Computed values

Task: estimate the PET-OMat-S (machine-learned potential) result for trigonal CdZnSeTe (P3m1) (+1% (0001) biaxial strain).
Answer: strain energy Es 1.344 meV/atom and avg. in-plane stress (+ = tension) 0.717 GPa

Task: estimate the RPBE result for a 2D sheet of CdMgCl₄ (+0.8% in-plane biaxial strain).
Answer: strain energy Es 0.656 meV/atom and avg. in-plane σ2D (tension > 0) 0.296 N/m

Q: What does PET-OMAD-S (machine-learned potential) give for orthorhombic Ta₂NS (Amm2) (uniaxially strained by -2.4% along [010])?
A: The strain energy Es is 5.729 meV/atom and the tension-positive uniaxial stress is -5.816 GPa.

Q: What does MACE-MPA-0 (machine-learned potential) give for tiemannite (mercury selenide) (-1.2% (111) biaxial strain)?
A: The strain energy Es is 2.067 meV/atom and the avg. in-plane stress (+ = tension) is -0.889 GPa.

Task: estimate the PBE result for a 2D sheet of antimony trisulfide (Sb₂S₃) (ε = +1.6% along the shortest lattice translation, zero transverse strain).
Answer: strain energy Es 1.338 meV/atom and σ2D (uniaxial, tensile positive) 1.211 N/m

Task: estimate the LDA result for rhombohedral molybdenum disulfide (+0.75% (0001) biaxial strain).
Answer: strain energy Es 1.744 meV/atom and avg. in-plane stress (+ = tension) 2.184 GPa

Q: What does SevenNet-l3i5 (machine-learned potential) give for wurtzite InN (P63mc) (+1% biaxial strain in the (0001) plane)?
A: The strain energy Es is 2.289 meV/atom and the avg. in-plane stress (+ = tension) is 2.245 GPa.

Task: estimate the GFN1-xTB (tight binding) result for 3R-molybdenum diselenide ((0001)-plane biaxial strain: -3%, cell clamped out of plane) (remark: doubtful: it relaxed to a cell whose proportions differ from the given one's by over 8%).
Answer: strain energy Es 18.82 meV/atom and avg. in-plane stress (+ = tension) -5.283 GPa

Task: estimate the PET-MAD-S 1.6+D3(BJ) (machine-learned potential) result for orthorhombic HfZr₂TiO₈ (Cmm2) (+0.8% (001) biaxial strain).
Answer: strain energy Es 1.723 meV/atom and avg. in-plane stress (+ = tension) 2.823 GPa

Task: estimate the MACE-MPA-0 (machine-learned potential) result for HfZr2Ti3N6 (Cm) (+1.5% biaxial strain in the (001) plane).
Answer: strain energy Es 7.484 meV/atom and avg. in-plane stress (+ = tension) 7.169 GPa

Q: What does rigid-ion Morse (force field) give for cubic strontium titanate (+1% (110) biaxial strain)?
A: The strain energy Es is 2.605 meV/atom and the avg. in-plane stress (+ = tension) is 3.406 GPa.

Q: What does PET-OMat-S (machine-learned potential) give for rhombohedral CdHgZn₃S₅ (R3m) (+0.8% (0001) biaxial strain)?
A: The strain energy Es is 1.001 meV/atom and the avg. in-plane stress (+ = tension) is 0.863 GPa.

Q: What does PBE give for monoclinic MgCdW₂O₈ (P2) (uniaxially strained by +1.2% along [001])?
A: The strain energy Es is 0.917 meV/atom and the tension-positive uniaxial stress is 2.069 GPa.

Q: What does PET-OMat-S+D3(BJ) (machine-learned potential) give for orthorhombic CdZn₂S₃ (Imm2) (-0.5% (100) biaxial strain)?
A: The strain energy Es is 0.433 meV/atom and the avg. in-plane stress (+ = tension) is -0.640 GPa.

Q: What does rigid-ion Morse (force field) give for MgZn3O4 (I-42m) (-3% biaxial strain in the (100) plane)?
A: The strain energy Es is 5.946 meV/atom and the avg. in-plane stress (+ = tension) is -2.886 GPa.

Q: What does Stillinger-Weber (force field) give for trigonal Cd₆SeSTe₄ (P3) (uniaxially strained by +2.4% along [1-100], zero transverse strain)?
A: The strain energy Es is 4.348 meV/atom and the tension-positive uniaxial stress is 1.839 GPa.